At the r²SCAN level, the (001) surface of TaTi2O6 (P42/mnm) (8.9 Å film) shows a largest on-site spin moment of 0.486 μB.

At the GAM level, monoclinic GdBiO₃ (gadolinium bismuth oxide) (Cm) shows a largest on-site spin moment of 6.752 μB.

According to optPBE-vdW, rhombohedral Sr₄IrO₆ (strontium iridium oxide) (R-3c) has a largest on-site spin moment of 0.580 μB.

At the HSE06 level, CsScMnBr6 (P312) shows a largest on-site spin moment of 4.670 μB.

According to r²SCAN, Pd substituting for Ta in LaTaO4 (Cmc21) (25% Pd) (remark: doubtful: the cells may be in different spin or electronic states, so their differences needn't come from the stated change) has a largest on-site spin moment of 0.555 μB.

According to HISS, the tetragonal FeOPdTe (100) surface (P4/nmm) (5.8 Å film) has a largest on-site spin moment of 3.890 μB.

At the PBEsol level, rhombohedral RbCrF₆ (rubidium chromium fluoride) (R-3) shows a largest on-site spin moment of 0.835 μB.

According to r²SCAN, triclinic Ca₁₄Mg₄N₁₁S (P1) has a largest on-site spin moment of 0.050 μB.

According to r2SCAN+D3(BJ)-ATM, Re substituting for Cd in Cu2CdGeTe4 (I-42m) (1 in 4) (remark: doubtful) has a largest on-site spin moment of 0.462 μB.

According to HISS, monoclinic Gd₂Si₂O₇ (gadolinium pyrosilicate) (P2₁/c) has a largest on-site spin moment of 6.926 μB.

At the RS-DDH level, a neutral Zn vacancy in CsZnAs (P-6m2) (36-atom cell) shows a largest on-site spin moment of 0.180 μB.

At the LDA level, the trigonal Cl₆GeKV (11-20) surface (P312) (6.5 Å film) shows a largest on-site spin moment of 1.741 μB.

At the mTASK level, substitutional Mo on the Ag site in tetragonal silver indium sulfide (1 in 8) shows a largest on-site spin moment of 0.304 μB.

At the HISS level, trigonal Cs₂UI₆ (cesium uranium iodide) (P-3m1) shows a largest on-site spin moment of 1.992 μB.

According to mBEEF, monoclinic K₂OsBr₆ (potassium hexabromoosmate) (C2/m) has a largest on-site spin moment of 1.570 μB.

At the PBEsol+U level, triclinic Ag₂PdCoF₆ (silver palladium cobalt fluoride) (P-1) shows a largest on-site spin moment of 2.727 μB.

According to PBEsol+U, orthorhombic MgVO₃ (magnesium vanadium oxide) (Cmcm) has a largest on-site spin moment of 1.047 μB.

According to mBEEF, a nanosheet of orthorhombic VS₂ (vanadium disulfide) (Cmce) (2 layers) has a largest on-site spin moment of 1.119 μB.

At the HSE06 level, orthorhombic RbCuMnTe₂ (rubidium copper manganese telluride) (F222) shows a largest on-site spin moment of 4.448 μB.

According to PBEsol, the (11-20) facet of trigonal Er₂O₂Se (erbium oxyselenide) (P-3m1) (3.7 Å film) has a largest on-site spin moment of 2.771 μB.

According to HSE06, the tetragonal EuFSbZn (100) surface (P4/nmm) (8.5 Å film) has a largest on-site spin moment of 6.855 μB.

At the vdW-DF-cx level, β-nickel pyrophosphate (remark: not the ground state) shows a largest on-site spin moment of 1.627 μB.

According to HSE06, the (110) facet of cubic Ba₂HoNbO₆ (barium holmium niobate) (Fm-3m) (5.9 Å film) has a largest on-site spin moment of 3.911 μB.

According to LDA, substitutional C on the N site in orthorhombic MoNNa₅O₄ (Cmcm) (1 in 4) (remark: doubtful: differences from other cells or methods may come from unequal k-meshes, smearings or other settings) has a largest on-site spin moment of 0.620 μB.